Simulation summary

1. iridarsenite (IrAs₂), (100)-oriented surface: RPBE adsorption energy of H by RPBE -0.16 eV
2. triclinic Li₃Cu₈ (P1̄, No. 2): RPBE (remark: relaxed again to a volume 9% larger than its try's) adsorption energy of H by RPBE -0.33 eV
3. tetragonal Zr₃As (P4₂/n, No. 86), (101)-oriented surface, slab: large: RPBE adsorption energy of H by RPBE -1.05 eV
4. orthorhombic Zr₃Cu₄Si₄ (Immm, No. 71), (121)-oriented surface: RPBE adsorption energy of H by RPBE -0.323 eV
5. trigonal Li₇Hg₂ (P3̄m1, No. 164): RPBE adsorption energy of H by RPBE -0.56 eV, adsorption energy of OH by RPBE -2.02 eV, adsorption energy of H less that of OH by RPBE 1.46 eV
6. polarite (Pd₂PbBi), (001)-oriented surface, slab: large: RPBE adsorption energy of H by RPBE 0.08 eV, adsorption energy of CO by RPBE -0.56 eV, adsorption energy of H less that of CO by RPBE 0.64 eV
7. α-Ta2C (P-3m1), (01-11) surface: RPBE adsorption energy of H by RPBE -1.238 eV
8. orthorhombic Y₃Co (Pnma, No. 62), (010)-oriented surface: RPBE adsorption energy of H by RPBE -0.96 eV, adsorption energy of S by RPBE -3.31 eV, adsorption energy of H less that of S by RPBE 2.34 eV
9. orthorhombic TmRh₄Ge₂ (Pnma, No. 62), (410)-oriented surface: RPBE adsorption energy of H by RPBE -0.91 eV, adsorption energy of CO by RPBE -2.059 eV, adsorption energy of H less that of CO by RPBE 1.15 eV
10. tetragonal NbAs (I4₁md, No. 109), (103)-oriented surface: RPBE adsorption energy of H by RPBE -0.81 eV
11. Hf3BN2 (Immm): RPBE adsorption energy of H by RPBE -0.37 eV, adsorption energy of NH by RPBE -0.71 eV, adsorption energy of H less that of NH by RPBE 0.35 eV
12. tetragonal Mo₂FeB₂ (P4/mbm, No. 127), (201)-oriented surface: RPBE adsorption energy of H by RPBE -0.68 eV, adsorption energy of OH by RPBE -0.684 eV, adsorption energy of H less that of OH by RPBE 0.01 eV
13. orthorhombic Zr₃Co (Cmcm, No. 63), (010)-oriented surface: RPBE adsorption energy of H by RPBE -0.95 eV, adsorption energy of S by RPBE -3.139 eV, adsorption energy of H less that of S by RPBE 2.19 eV
14. tetragonal HfPt₆Pb (P4/mmm, No. 123), (001)-oriented surface: RPBE adsorption energy of H by RPBE -0.41 eV, adsorption energy of S by RPBE -1.88 eV, adsorption energy of H less that of S by RPBE 1.47 eV
15. Cu15Ge4 (I-43d), (111) surface: RPBE adsorption energy of H by RPBE -0.26 eV, adsorption energy of OH by RPBE 0.07 eV, adsorption energy of H less that of OH by RPBE -0.33 eV
16. monoclinic BaRu₃O₉ (P2₁/m, No. 11), (001)-oriented surface: RPBE adsorption energy of H by RPBE -1.44 eV, adsorption energy of CH3 by RPBE 0.00 eV, adsorption energy of H less that of CH3 by RPBE -1.43 eV